Computed values

Calculations on the (10-10) surface of trigonal SiO2 (space group P3_121) (α-quartz structure, 17.0 Å slab, relaxed in the 1×1 cell, a corrugated cut whose sides interlock by 1.15 Å, with O outermost on both sides, on one of the slab's two faces, for the Si atom 0.84 Å below the outermost atom) with r2SCAN (remark: the slab may have begun to change phase, so it may depend on the thickness; may depend on the slab's thickness) yield an atomic displacement along the outward surface normal from the bulk-truncated position of -1.46 Å, a lateral atomic relaxation from the bulk-truncated position of 1.15 Å, a partial charge from Bader analysis of 3.25 e and a shortest Si-O interatomic distance of 1.623 Å.
With PBEsol, we obtain for the step edge parallel to [1-10] between (110) terraces of cubic Rh (space group Fm-3m) (stepped (3 3 -1) face without reconstruction, monolayer steps, 5.7 Å terrace width, 9-coordinate Rh atom counting bonds up to 3.20 Å) a displacement Δz from the ideal bulk site along the outward normal of the vicinal surface of -0.06 Å, a mean signed deviation of bond lengths from their bulk values of -1.3 % and an occupied d-band center relative to the Fermi level of -2.69 eV.
With PBEsol, we obtain for a step kink (step edge ∥ [001]) on the (110) surface of cubic Ta (space group Im-3m) (kinked (10 5 -1) surface without reconstruction, kink separation 8.2 Å, terraces of width 7.0 Å, 9-coordinate tantalum atom counting bonds up to 3.41 Å) a displacement Δz from the ideal bulk site along the outward normal of the vicinal surface of -0.16 Å, a mean signed deviation of bond lengths from their bulk values of -2.2 % and an occupied d-band center relative to the Fermi level of -1.58 eV.
Calculations on the (10-11) surface of hexagonal ZrB2 (space group P6/mmm) (AlB2-type structure, 17.4 Å slab, relaxed in the 1×1 cell, cut between atomic planes 1.45 Å apart, with B outermost on both sides, for the Zr atom 2.43 Å below the outermost atom) with r2SCAN yield an atomic displacement along the outward surface normal from the bulk-truncated position of -0.03 Å, a lateral atomic relaxation from the bulk-truncated position of 0.01 Å, a partial charge from Bader analysis of 1.63 e and a shortest Zr-B interatomic distance of 2.431 Å.
Calculations on the (111) surface of TaN (space group Fm-3m) (17.8 Å slab, relaxed in the 1×1 cell, cut between atomic planes 1.27 Å apart, with Ta outermost on one side and N on the other, on the side cut with N outermost, for the outermost N atom) with r2SCAN (remark: in r2SCAN the structure is unstable, or nearly so, even before it's strained; may depend on the slab's thickness; the slab may have begun to change phase, so it may depend on the thickness; the clean faces are a reconstruction, which may need heat to form; the slab has begun to turn into another phase) yield an atomic displacement along the outward surface normal from the bulk-truncated position of 0.04 Å, a lateral atomic relaxation from the bulk-truncated position of 1.78 Å, a partial charge from Bader analysis of -1.48 e and a shortest N-Ta interatomic distance of 1.981 Å.
With r2SCAN, we obtain for the (10-11) surface of rhombohedral LiNbO3 (space group R3c) (LiNbO3-type, slab thickness 16.9 Å, relaxation in 1×1 periodicity, corrugated cleavage interlocking by 0.60 Å, O outermost on each face, O lying 2.22 Å under the outermost atom of one face) (remark: may depend on the slab's thickness; the slab may have begun to change phase, so it may depend on the thickness) an atomic displacement along the outward surface normal from the bulk-truncated position of 0.03 Å, a lateral atomic relaxation from the bulk-truncated position of 0.23 Å, a partial charge from Bader analysis of -1.24 e and a shortest O-Nb interatomic distance of 1.947 Å.
With PBEsol, we obtain for a step kink (step edge ∥ [011]) on the (100) surface of cubic Al (space group Fm-3m) (unreconstructed, from vicinal (11 -2 1), kink spacing 8.5 Å, terrace width 10.4 Å, averaged over Al atoms with coordination number 10 (cutoff 3.41 Å)) a displacement Δz from the ideal bulk site along the outward normal of the vicinal surface of 0.08 Å and a mean signed deviation of bond lengths from their bulk values of 0.3 %.
Calculations on the (110) surface of ScN (space group Fm-3m) (15.9 Å slab, relaxed in the 1×1 cell, cut between atomic planes 1.59 Å apart, with Sc and N outermost on both sides, for the outermost N atom) with r2SCAN yield an atomic displacement along the outward surface normal from the bulk-truncated position of -0.10 Å, a lateral atomic relaxation from the bulk-truncated position of 0.00 Å, a partial charge from Bader analysis of -1.80 e and a shortest N-Sc interatomic distance of 2.108 Å.
Calculations on the (010) surface of orthorhombic HfO2 (space group Pca2_1) (polar orthorhombic structure, axes b < c < a, 20.1 Å slab, relaxed in the 1×1 cell, cut between atomic planes 0.71 Å apart, with O outermost on both sides, for the Hf atom 0.99 Å below the outermost atom) with r2SCAN yield an atomic displacement along the outward surface normal from the bulk-truncated position of -0.08 Å, a lateral atomic relaxation from the bulk-truncated position of 0.21 Å, a partial charge from Bader analysis of 2.57 e and a shortest Hf-O interatomic distance of 1.976 Å.
Calculations on the (110) surface of cubic RuTi (space group Pm-3m) (topmost Ti site, optimized 1×1 slab, 17.3 Å thick, cut between layers with spacing d = 2.17 Å, Ru + Ti termination at both top and bottom) with r2SCAN yield an atomic displacement along the outward surface normal from the bulk-truncated position of 0.00 Å, a lateral atomic relaxation from the bulk-truncated position of 0.00 Å, a partial charge from Bader analysis of 1.22 e and a shortest Ti-Ru interatomic distance of 2.663 Å.
Calculations on the close-packed A-type step (square microfacet) on the Ti-terminated (111) surface of cubic TiN (space group Fm-3m) (unreconstructed single-layer step, vicinal (335) surface, terrace width 9.5 Å, most stable edge termination in PBEsol at mid-range chemical potentials, lowest-coordinated atom N (CN 3), 1.3 excess N atoms per period relative to bulk and terraces, averaged over Ti atoms with CN 3 (cutoff 2.53 Å)) with PBEsol yield a displacement Δz from the ideal bulk site along the outward normal of the vicinal surface of -0.16 Å, a mean signed deviation of bond lengths from their bulk values of -5.2 % and an occupied d-band center relative to the Fermi level of -2.71 eV.
With r2SCAN, we obtain for the (111) surface of cubic LiF (space group Fm-3m) (topmost Li atom on the Li-terminated side of a relaxed 16.1 Å thick (1×1) slab, other side F-terminated, cleaved between planes 1.15 Å apart) (remark: a lower structure may be missing; may depend on the slab's thickness) an atomic displacement along the outward surface normal from the bulk-truncated position of -0.09 Å, a lateral atomic relaxation from the bulk-truncated position of 0.00 Å, a partial charge from Bader analysis of 0.76 e, a shortest Li-F interatomic distance of 1.913 Å and an on-site magnetic moment m of 0.01 Bohr magnetons.
With r2SCAN, we obtain for the (01-12) surface of LiTaO3 (space group R3c) (LiNbO3-type structure, 18.7 Å slab, relaxed in the 1×1 cell, cut between atomic planes 1.03 Å apart, with Li outermost on one side and O on the other, on the side cut with Li outermost, for the Ta atom 1.89 Å below the outermost atom) (remark: may depend on the slab's thickness) an atomic displacement along the outward surface normal from the bulk-truncated position of 0.15 Å, a lateral atomic relaxation from the bulk-truncated position of 0.05 Å, a partial charge from Bader analysis of 2.93 e and a shortest Ta-O interatomic distance of 1.836 Å.
Calculations on a step kink (step edge ∥ [1-11]) on the (110) surface of cubic RuAl (space group Pm-3m) (bulk-terminated, unreconstructed (10 7 -2) vicinal slab, kinks every 12.0 Å on 8.9 Å terraces, Al excess of 0.5 atoms per kink over bulk plus terraces, average over 12-fold-coordinated Ru (cutoff 3.09 Å)) with PBEsol yield a displacement Δz from the ideal bulk site along the outward normal of the vicinal surface of 0.11 Å, a mean signed deviation of bond lengths from their bulk values of 0.3 % and an occupied d-band center relative to the Fermi level of -2.08 eV.